Simulation summary

Al₂NTa₃ [No. 213] by r²SCAN -> optical absorption per unit volume of a small spherical particle in water between 400 and 700 nm 13 μm²/μm³, optical absorption per unit volume of a small spherical particle in water between 700 and 1350 nm 5.0 μm²/μm³
VNiPt [Pmmn] by r²SCAN -> optical absorption per unit volume of a small spherical particle in water between 400 and 700 nm 7.4 μm²/μm³, optical absorption per unit volume of a small spherical particle in water between 700 and 1350 nm 3.3 μm²/μm³
N₃Sc₂Zr [No. 71] by r²SCAN -> optical absorption per unit volume of a small spherical particle in water between 400 and 700 nm 13 μm²/μm³, optical absorption per unit volume of a small spherical particle in water between 700 and 1350 nm 32 μm²/μm³
Sc4Rh2Zn [R-3m] by r²SCAN -> optical absorption per unit volume of a small spherical particle in water between 400 and 700 nm 18 μm²/μm³, optical absorption per unit volume of a small spherical particle in water between 700 and 1350 nm 6.6 μm²/μm³
CoPd₄Sc₅ [No. 123] by r²SCAN -> optical absorption per unit volume of a small spherical particle in water between 400 and 700 nm 26 μm²/μm³, optical absorption per unit volume of a small spherical particle in water between 700 and 1350 nm 7.7 μm²/μm³
Cu7Ag [C2/m] by r²SCAN -> optical absorption per unit volume of a small spherical particle in water between 400 and 700 nm 28 μm²/μm³, optical absorption per unit volume of a small spherical particle in water between 700 and 1350 nm 1.1 μm²/μm³
monoclinic Nb6C5 [C2/m] by r²SCAN -> optical absorption per unit volume of a small spherical particle in water between 400 and 700 nm 14 μm²/μm³, optical absorption per unit volume of a small spherical particle in water between 700 and 1350 nm 3.9 μm²/μm³
Ag₄SbSe [No. 123] by r²SCAN -> optical absorption per unit volume of a small spherical particle in water between 400 and 700 nm 17 μm²/μm³, optical absorption per unit volume of a small spherical particle in water between 700 and 1350 nm 10 μm²/μm³
BiPd₂ [No. 63] by r²SCAN -> optical absorption per unit volume of a small spherical particle in water between 400 and 700 nm 15 μm²/μm³, optical absorption per unit volume of a small spherical particle in water between 700 and 1350 nm 4.6 μm²/μm³
Cu₄PtZr [No. 216] by r²SCAN -> optical absorption per unit volume of a small spherical particle in water between 400 and 700 nm 11 μm²/μm³, optical absorption per unit volume of a small spherical particle in water between 700 and 1350 nm 8.2 μm²/μm³
Al₃AuHf₃Ir₂ [No. 189] by r²SCAN -> optical absorption per unit volume of a small spherical particle in water between 400 and 700 nm 12 μm²/μm³, optical absorption per unit volume of a small spherical particle in water between 700 and 1350 nm 3.7 μm²/μm³
La3Ir3Ga8 [Immm] by r²SCAN -> optical absorption per unit volume of a small spherical particle in water between 400 and 700 nm 13 μm²/μm³, optical absorption per unit volume of a small spherical particle in water between 700 and 1350 nm 4.4 μm²/μm³
AgNi₄Zn₅ [No. 123] by r²SCAN -> optical absorption per unit volume of a small spherical particle in water between 400 and 700 nm 25 μm²/μm³, optical absorption per unit volume of a small spherical particle in water between 700 and 1350 nm 4.8 μm²/μm³
AlTi₂V₂ [No. 139] by r²SCAN -> optical absorption per unit volume of a small spherical particle in water between 400 and 700 nm 12 μm²/μm³, optical absorption per unit volume of a small spherical particle in water between 700 and 1350 nm 4.1 μm²/μm³
C₂CoDy [No. 38] by r²SCAN -> optical absorption per unit volume of a small spherical particle in water between 400 and 700 nm 12 μm²/μm³, optical absorption per unit volume of a small spherical particle in water between 700 and 1350 nm 8.2 μm²/μm³
Ac₂Al₄Au₃Ge [No. 115] by r²SCAN -> optical absorption per unit volume of a small spherical particle in water between 400 and 700 nm 15 μm²/μm³, optical absorption per unit volume of a small spherical particle in water between 700 and 1350 nm 6.5 μm²/μm³
Ga₂Ni₉V [No. 123] by r²SCAN -> optical absorption per unit volume of a small spherical particle in water between 400 and 700 nm 12 μm²/μm³, optical absorption per unit volume of a small spherical particle in water between 700 and 1350 nm 2.3 μm²/μm³
B₄TiV [No. 191] by r²SCAN -> optical absorption per unit volume of a small spherical particle in water between 400 and 700 nm 15 μm²/μm³, optical absorption per unit volume of a small spherical particle in water between 700 and 1350 nm 5.6 μm²/μm³
AuBi₂Sb₂ [No. 12] by r2SCAN+rVV10 -> optical absorption per unit volume of a small spherical particle in water between 400 and 700 nm 5.1 μm²/μm³, optical absorption per unit volume of a small spherical particle in water between 700 and 1350 nm 0.92 μm²/μm³
FeInY₂ [No. 123] by r²SCAN -> optical absorption per unit volume of a small spherical particle in water between 400 and 700 nm 12 μm²/μm³, optical absorption per unit volume of a small spherical particle in water between 700 and 1350 nm 7.7 μm²/μm³
InIrNSr₂ [No. 123] by r²SCAN -> optical absorption per unit volume of a small spherical particle in water between 400 and 700 nm 30 μm²/μm³, optical absorption per unit volume of a small spherical particle in water between 700 and 1350 nm 6.0 μm²/μm³
BaCa2Al [P4mm] by r²SCAN -> optical absorption per unit volume of a small spherical particle in water between 400 and 700 nm 42 μm²/μm³, optical absorption per unit volume of a small spherical particle in water between 700 and 1350 nm 6.2 μm²/μm³
Sc2Mg2CuAuZn2 [P-4m2] by r²SCAN -> optical absorption per unit volume of a small spherical particle in water between 400 and 700 nm 23 μm²/μm³, optical absorption per unit volume of a small spherical particle in water between 700 and 1350 nm 5.1 μm²/μm³
CGa₂NiTi₃ [No. 227] by r²SCAN -> optical absorption per unit volume of a small spherical particle in water between 400 and 700 nm 15 μm²/μm³, optical absorption per unit volume of a small spherical particle in water between 700 and 1350 nm 4.9 μm²/μm³
Mn2CoInN [P4/mmm] by r²SCAN -> optical absorption per unit volume of a small spherical particle in water between 400 and 700 nm 15 μm²/μm³, optical absorption per unit volume of a small spherical particle in water between 700 and 1350 nm 5.1 μm²/μm³
Ba₂Cu₃LiSb₄ [No. 115] by r²SCAN -> optical absorption per unit volume of a small spherical particle in water between 400 and 700 nm 13 μm²/μm³, optical absorption per unit volume of a small spherical particle in water between 700 and 1350 nm 12 μm²/μm³
Ca₂Mg₃Pd [No. 166] by r²SCAN -> optical absorption per unit volume of a small spherical particle in water between 400 and 700 nm 42 μm²/μm³, optical absorption per unit volume of a small spherical particle in water between 700 and 1350 nm 3.1 μm²/μm³
Al₃NbTi₂ [No. 65] by r²SCAN -> optical absorption per unit volume of a small spherical particle in water between 400 and 700 nm 16 μm²/μm³, optical absorption per unit volume of a small spherical particle in water between 700 and 1350 nm 6.2 μm²/μm³
Bi₂IrMg₈ [No. 12] by r²SCAN -> optical absorption per unit volume of a small spherical particle in water between 400 and 700 nm 12 μm²/μm³, optical absorption per unit volume of a small spherical particle in water between 700 and 1350 nm 4.2 μm²/μm³
V4MoFe [P4/mmm] by r²SCAN -> optical absorption per unit volume of a small spherical particle in water between 400 and 700 nm 10 μm²/μm³, optical absorption per unit volume of a small spherical particle in water between 700 and 1350 nm 3.5 μm²/μm³
CdGeLi₂ [No. 225] by r²SCAN -> optical absorption per unit volume of a small spherical particle in water between 400 and 700 nm 7.5 μm²/μm³, optical absorption per unit volume of a small spherical particle in water between 700 and 1350 nm 7.0 μm²/μm³
GdRh [Pm-3m] by r²SCAN -> optical absorption per unit volume of a small spherical particle in water between 400 and 700 nm 18 μm²/μm³, optical absorption per unit volume of a small spherical particle in water between 700 and 1350 nm 6.2 μm²/μm³